Computed values

Within DFT-r2SCAN, Ag3F8 (space group P2_1/c) is found to have a mass loss as F2 in the first decomposition step of 2.2 %.